At the r²SCAN+rVV10 level, MnSiS4 (#12) shows a mean Bader basin volume (Mn) of 8.9 Å³, a mean Bader basin volume (Si) of 5.3 Å³ and a mean Bader basin volume (S) of 23.9 Å³. According to r²SCAN+U, Np2AmO6 (P-3m1) has a mean Bader basin volume (Np) of 15.4 Å³, a mean Bader basin volume (Am) of 15.4 Å³ and a mean Bader basin volume (O) of 12.2 Å³. According to r²SCAN, La2Pd4GaSb3 (P-4m2) has a mean Bader basin volume (La) of 23.0 Å³, a mean Bader basin volume (Pd) of 21.1 Å³, a mean Bader basin volume (Ga) of 17.4 Å³ and a mean Bader basin volume (Sb) of 23.9 Å³. According to r²SCAN, Ca2RuPdN (#123) has a mean Bader basin volume (Ca) of 12.9 Å³, a mean Bader basin volume (Ru) of 22.9 Å³, a mean Bader basin volume (Pd) of 30.1 Å³ and a mean Bader basin volume (N) of 12.2 Å³. At the r²SCAN level, YCu2AlSi (I4mm) shows a mean Bader basin volume (Y) of 15.6 Å³, a mean Bader basin volume (Cu) of 17.5 Å³, a mean Bader basin volume (Al) of 10.6 Å³ and a mean Bader basin volume (Si) of 20.8 Å³. According to r²SCAN+U, CaNiSi4O10 (P2) has a mean Bader basin volume (Ca) of 12.0 Å³, a mean Bader basin volume (Ni) of 13.2 Å³, a mean Bader basin volume (Si) of 2.7 Å³ and a mean Bader basin volume (O) of 16.7 Å³. At the r²SCAN+rVV10 level, GeBr2 (P21/c) shows a mean Bader basin volume (Ge) of 20.3 Å³ and a mean Bader basin volume (Br) of 34.5 Å³. At the r²SCAN level, NaPd2Ge2 (I4/mmm) shows a mean Bader basin volume (Na) of 9.2 Å³, a mean Bader basin volume (Pd) of 21.4 Å³ and a mean Bader basin volume (Ge) of 20.2 Å³. At the r²SCAN level, SrPbAc2O6 (R3) shows a mean Bader basin volume (Sr) of 16.2 Å³, a mean Bader basin volume (Pb) of 14.3 Å³, a mean Bader basin volume (Ac) of 23.2 Å³ and a mean Bader basin volume (O) of 15.8 Å³. At the r²SCAN level, Y2Ag3Sn (#69) shows a mean Bader basin volume (Y) of 16.9 Å³, a mean Bader basin volume (Ag) of 24.7 Å³ and a mean Bader basin volume (Sn) of 29.6 Å³. According to r²SCAN, Y6CoSn2 (Imm2) has a mean Bader basin volume (Y) of 20.4 Å³, a mean Bader basin volume (Co) of 37.7 Å³ and a mean Bader basin volume (Sn) of 43.8 Å³. At the r²SCAN level, La2Rh4BiAs3 (#115) shows a mean Bader basin volume (La) of 21.2 Å³, a mean Bader basin volume (Rh) of 19.3 Å³, a mean Bader basin volume (Bi) of 21.8 Å³ and a mean Bader basin volume (As) of 18.7 Å³. According to r²SCAN, Sr3Ir7Zn2 (R-3m) has a mean Bader basin volume (Sr) of 16.1 Å³, a mean Bader basin volume (Ir) of 20.8 Å³ and a mean Bader basin volume (Zn) of 12.3 Å³. According to r²SCAN, Cu3AuZn3 (P-1) has a mean Bader basin volume (Cu) of 12.3 Å³, a mean Bader basin volume (Au) of 19.4 Å³ and a mean Bader basin volume (Zn) of 12.2 Å³. According to r²SCAN, Rb2SnF8 (#12) has a mean Bader basin volume (Rb) of 27.4 Å³, a mean Bader basin volume (Sn) of 9.2 Å³ and a mean Bader basin volume (F) of 16.6 Å³. At the r²SCAN+rVV10 level, C14H18HgI2N2 (P-1) shows a mean Bader basin volume (N) of 14.1 Å³, a mean Bader basin volume (H) of 7.0 Å³, a mean Bader basin volume (Hg) of 26.5 Å³, a mean Bader basin volume (C) of 10.1 Å³ and a mean Bader basin volume (I) of 50.3 Å³. At the r²SCAN level, Ba4TiN4 (#2) shows a mean Bader basin volume (Ba) of 26.2 Å³, a mean Bader basin volume (Ti) of 9.2 Å³ and a mean Bader basin volume (N) of 19.2 Å³. According to r²SCAN, Er3Ir4Ge13 (#223) has a mean Bader basin volume (Er) of 15.1 Å³, a mean Bader basin volume (Ir) of 20.6 Å³ and a mean Bader basin volume (Ge) of 17.7 Å³. At the r²SCAN+rVV10 level, Hg3Ga2I2 (P2/m) shows a mean Bader basin volume (Hg) of 33.1 Å³, a mean Bader basin volume (Ga) of 20.0 Å³ and a mean Bader basin volume (I) of 41.1 Å³. According to r²SCAN, chalcopyrite TlCuS2 has a mean Bader basin volume (Tl) of 24.4 Å³, a mean Bader basin volume (Cu) of 14.1 Å³ and a mean Bader basin volume (S) of 25.3 Å³. At the r²SCAN level, La2AuZn5 (Cmcm) shows a mean Bader basin volume (La) of 22.8 Å³, a mean Bader basin volume (Au) of 30.0 Å³ and a mean Bader basin volume (Zn) of 18.1 Å³. At the r²SCAN+rVV10 level, La4SbP2Se (#10) shows a mean Bader basin volume (La) of 23.1 Å³, a mean Bader basin volume (Sb) of 41.5 Å³, a mean Bader basin volume (P) of 33.4 Å³ and a mean Bader basin volume (Se) of 34.9 Å³. At the r²SCAN+rVV10 level, cubic CsSrCl3 shows a mean Bader basin volume (Cs) of 43.5 Å³, a mean Bader basin volume (Sr) of 17.7 Å³ and a mean Bader basin volume (Cl) of 38.2 Å³. According to r²SCAN, MgMn6GaGe5 (#8) has a mean Bader basin volume (Mg) of 6.3 Å³, a mean Bader basin volume (Mn) of 12.4 Å³, a mean Bader basin volume (Ga) of 18.0 Å³ and a mean Bader basin volume (Ge) of 19.5 Å³. At the r²SCAN level, Cr4InGeC2 (#187) shows a mean Bader basin volume (Cr) of 9.9 Å³, a mean Bader basin volume (In) of 22.0 Å³, a mean Bader basin volume (Ge) of 19.2 Å³ and a mean Bader basin volume (C) of 10.7 Å³. At the r²SCAN+rVV10 level, Ba2MnInTe5 (Cmc21) shows a mean Bader basin volume (Ba) of 28.7 Å³, a mean Bader basin volume (Mn) of 15.4 Å³, a mean Bader basin volume (In) of 23.1 Å³ and a mean Bader basin volume (Te) of 43.9 Å³. According to r²SCAN, BiTiS2 (#13) has a mean Bader basin volume (Bi) of 30.6 Å³, a mean Bader basin volume (Ti) of 9.2 Å³ and a mean Bader basin volume (S) of 24.2 Å³. At the r²SCAN+rVV10 level, Ba2In2SnBi4 (#12) shows a mean Bader basin volume (Ba) of 29.7 Å³, a mean Bader basin volume (In) of 27.1 Å³, a mean Bader basin volume (Sn) of 30.3 Å³ and a mean Bader basin volume (Bi) of 40.9 Å³. At the r²SCAN level, Ti2IrB2 (#127) shows a mean Bader basin volume (Ti) of 8.5 Å³, a mean Bader basin volume (Ir) of 18.5 Å³ and a mean Bader basin volume (B) of 9.9 Å³. At the r²SCAN level, LaCoGa4 (Cmcm) shows a mean Bader basin volume (La) of 21.4 Å³, a mean Bader basin volume (Co) of 14.6 Å³ and a mean Bader basin volume (Ga) of 18.2 Å³. According to r²SCAN, Tl2Pt(IO3)6 (R-3) has a mean Bader basin volume (Tl) of 27.5 Å³, a mean Bader basin volume (Pt) of 12.4 Å³, a mean Bader basin volume (I) of 16.6 Å³ and a mean Bader basin volume (O) of 14.7 Å³. At the r²SCAN+rVV10 level, KLiGaI3 (#11) shows a mean Bader basin volume (K) of 22.8 Å³, a mean Bader basin volume (Li) of 4.1 Å³, a mean Bader basin volume (Ga) of 25.0 Å³ and a mean Bader basin volume (I) of 54.3 Å³.